Calculations on the gas-phase reaction Sc(MeCp)3 → Sc(cyclo[C(CH2)CHCHCHCH])(MeCp) + cyclo[C(CH3)CHCH2CHCH] with PBE0-D3(BJ) (remark: the same calculation in ωB97M-V missed its lab check on main-group barriers; the saddle lies below the separated products; a bond opens before this saddle, over an unknown barrier) yield a single-step activation enthalpy at 298 K of 161.3 kJ/mol and a S(TS) − S(reactants) at 298 K and 1 bar, single step of -23 J/(mol K). With CCSD(T)//PBE0-D3(BJ), we obtain for the gas-phase reaction Pt(MeCp)Me3 + HF → PtMe3F + MeCpH (remark: not checked against measurements; the saddle lies below the separated products; the barrier from the reactants' complex may be much higher) a one-step activation enthalpy at 298 K relative to the separated reactants of 74.4 kJ/mol. With PBE0-D3(BJ), we obtain for the gas-phase reaction InH2Me → InH + CH4 (remark: not checked against measurements) a single-step enthalpy barrier at 298 K of 224.5 kJ/mol and a molar entropy of activation for one step at 298 K and 1 bar of 2 J/(mol K). With PBE0-D3(BJ)//ωB97X-D3(BJ), we obtain for the gas-phase addition reaction of RuO4 with CH3OH giving RuO3(CH3O)(OH) (remark: not checked against measurements) an activation enthalpy at 298 K relative to the separated reactants on the singlet surface of 105.2 kJ/mol. With PBE0-D3(BJ)//ωB97X-D3(BJ), we obtain for the gas-phase allyl/hydride exchange Ni(C3H5)Cp + Si2H6 → Ni(H)Cp + CH2CHCH2SiH2SiH3 (remark: not checked against measurements; the saddle lies below the separated products; part of the path wasn't followed, so the barrier may be higher) an activation enthalpy at 298 K relative to the separated reactants on the singlet surface of 87.6 kJ/mol. With ωB97M(2)//PBE0-D3(BJ), we obtain for the gas-phase reaction SiH3Me + H2O → SiH3(OH) + CH4 (remark: not checked against measurements; the barrier from the reactants' complex may be much higher) a one-step activation enthalpy at 298 K relative to the separated reactants of 195.4 kJ/mol. With ωB97M-V//PBE0-D3(BJ), we obtain for the gas-phase reaction Ge(vinyl)Cl3 → GeHCl3 + C2H2 (remark: not checked against measurements) a single-step enthalpy barrier at 298 K of 402.3 kJ/mol, a ΔG‡ (298 K, 1 bar), one step of 403 kJ/mol, a ΔG‡ (500 K, 1 bar), one step of 403 kJ/mol and a ΔG‡ (700 K, 1 bar), one step of 402 kJ/mol. With CCSD(T)//ωB97X-D3(BJ), we obtain for the gas-phase oxidative addition of H2O to Ir(acac) giving IrH(acac)(OH) (acac: acetylacetonate) (remark: the same calculation in ωB97M-V missed its lab check on activation energies; its basis overbinds saddles with such heavy atoms, so the barrier is probably too low) an activation enthalpy at 298 K relative to the separated reactants on the singlet surface of -62.2 kJ/mol. With r2SCAN-D4//ωB97X-D3(BJ), we obtain for the gas-phase reaction HCl + SiF(OSiH3)3 → HF + SiCl(OSiH3)3 (second reactant: a molecular model of a fluoride; surface modeled: silica) (remark: not checked against measurements) an activation enthalpy at 298 K relative to the separated reactants on the singlet surface of 148.8 kJ/mol. Calculations on the gas-phase oxidative addition Rh(MeCp) + NH3 → RhH(MeCp)(NH2) with ωB97M-V//ωB97X-D3(BJ) (remark: this method missed its lab check on activation energies) yield an activation enthalpy at 298 K relative to the separated reactants on the singlet surface of 25.7 kJ/mol. With ωB97M-V//PBE0-D3(BJ), we obtain for the gas-phase reaction GaMe2(StBu) → GaMe2(SH) + Me2C=CH2 (remark: not checked against measurements) a single-step enthalpy barrier at 298 K of 246.0 kJ/mol, a ΔG‡ (298 K, 1 bar), one step of 236 kJ/mol, a ΔG‡ (500 K, 1 bar), one step of 231 kJ/mol and a ΔG‡ (700 K, 1 bar), one step of 227 kJ/mol. Calculations on the gas-phase reaction SiH3(NiPr2) → SiH4 + iPrN=CMe2 with ωB97M-V//PBE0-D3(BJ) (remark: not checked against measurements) yield a single-step enthalpy barrier at 298 K of 291.4 kJ/mol, a ΔG‡ (298 K, 1 bar), one step of 295 kJ/mol, a ΔG‡ (500 K, 1 bar), one step of 296 kJ/mol and a ΔG‡ (700 K, 1 bar), one step of 297 kJ/mol. With PW6B95-D3(BJ)//ωB97X-D3(BJ), we obtain for the gas-phase reaction Si(CH3)3(N(CH3)2) + Si(OOH)(OSiH3)3 → Si(CH3)3(OOSi(OSiH3)3) + HN(CH3)2 (second reactant: a molecular model of a hydroperoxide; surface modeled: silica) (remark: not checked against measurements; part of the path wasn't followed, so the barrier may be higher) an activation enthalpy at 298 K relative to the separated reactants on the singlet surface of -9.4 kJ/mol. With CCSD(T)//ωB97X-D3(BJ), we obtain for the gas-phase ligand exchange CuCl + SiH2Cl2 → CuH + SiHCl3 (remark: not checked against measurements; the saddle lies below the separated products; its basis overbinds saddles with such heavy atoms, so the barrier is probably too low) an activation enthalpy at 298 K relative to the separated reactants on the singlet surface of 14.4 kJ/mol. With r2SCAN-D4//ωB97X-D3(BJ), we obtain for the gas-phase ligand exchange Ru(CH3)Cp(CO)2 + SiH2Cl2 → RuCpCl(CO)2 + SiH2ClCH3 (remark: not checked against measurements; part of the path wasn't followed, so the barrier may be higher) an activation enthalpy at 298 K relative to the separated reactants on the singlet surface of 137.4 kJ/mol. Calculations on the gas-phase reaction ZnH(nPr) → ZnH2 + propene with ωB97M-V//PBE0-D3(BJ) (remark: not checked against measurements) yield a single-step enthalpy barrier at 298 K of 175.1 kJ/mol, a ΔG‡ (298 K, 1 bar), one step of 178 kJ/mol, a ΔG‡ (500 K, 1 bar), one step of 179 kJ/mol and a ΔG‡ (700 K, 1 bar), one step of 180 kJ/mol. With optB88-vdW//PBE0-D3(BJ), we obtain for the gas-phase reaction Al(C2H5)2(dmap) → AlH(C2H5)(dmap) + C2H4 (dmap: 1-dimethylamino-2-propoxide) (remark: the same calculation in ωB97M-V missed its lab check on main-group barriers) a single-step activation enthalpy at 298 K of 181.3 kJ/mol. Calculations on the gas-phase abstraction GeCl4 + SiH3 → GeCl3 + SiH3Cl with r2SCAN-D4//ωB97X-D3(BJ) (remark: the same calculation in ωB97M-V missed its lab check on activation energies) yield an enthalpy of activation at 298 K (doublet pathway, from separated reactants) of 3.9 kJ/mol. With CCSD(T)//ωB97X-D3(BJ), we obtain for the gas-phase protolysis GaF3 + HCOOH → Ga(HCOO)F2 + HF (remark: the same calculation in ωB97M-V missed its lab check on activation energies; the saddle lies below the separated products; its basis overbinds saddles with such heavy atoms, so the barrier is probably too low) an activation enthalpy at 298 K relative to the separated reactants on the singlet surface of -67.1 kJ/mol. Calculations on the gas-phase reaction As(OtBu)3 + NH3 → As(NH2)(OtBu)2 + tBuOH with ωB97M(2)//PBE0-D3(BJ) (remark: not checked against measurements; the barrier from the reactants' complex may be much higher) yield a one-step activation enthalpy at 298 K relative to the separated reactants of 157.2 kJ/mol. With ωB97M-V//PBE0-D3(BJ), we obtain for the gas-phase reaction Hf(OMe)3(OEt) → Hf(OH)(OMe)3 + C2H4 (remark: not checked against measurements) a single-step enthalpy barrier at 298 K of 275.1 kJ/mol, a ΔG‡ (298 K, 1 bar), one step of 273 kJ/mol, a ΔG‡ (500 K, 1 bar), one step of 271 kJ/mol and a ΔG‡ (700 K, 1 bar), one step of 268 kJ/mol. With ωB97M-V//PBE0-D3(BJ), we obtain for the gas-phase reaction B(OMe)3 + NH3 → B(NH2)(OMe)2 + MeOH (remark: not checked against measurements; the barrier from the reactants' complex may be much higher) a one-step activation enthalpy at 298 K relative to the separated reactants of 102.8 kJ/mol, a single-step Gibbs energy of the transition state relative to separated reactants at 298 K and 1 bar of 148 kJ/mol, a single-step Gibbs energy of the transition state relative to separated reactants at 500 K and 1 bar of 179 kJ/mol and a single-step Gibbs energy of the transition state relative to separated reactants at 700 K and 1 bar of 208 kJ/mol. With ωB97M-V//PBE0-D3(BJ), we obtain for the gas-phase reaction P(OMe)3 + H2O → P(OH)(OMe)2 + MeOH (remark: not checked against measurements; the barrier from the reactants' complex may be much higher) a one-step activation enthalpy at 298 K relative to the separated reactants of 152.1 kJ/mol, a single-step Gibbs energy of the transition state relative to separated reactants at 298 K and 1 bar of 201 kJ/mol, a single-step Gibbs energy of the transition state relative to separated reactants at 500 K and 1 bar of 234 kJ/mol and a single-step Gibbs energy of the transition state relative to separated reactants at 700 K and 1 bar of 266 kJ/mol. Calculations on the gas-phase oxidative addition RhCp(CO) + CH3OH → RhH(CH3O)Cp(CO) with PW6B95-D3(BJ)//ωB97X-D3(BJ) (remark: the same calculation in ωB97M-V missed its lab check on activation energies) yield an activation enthalpy at 298 K relative to the separated reactants on the singlet surface of 12.5 kJ/mol.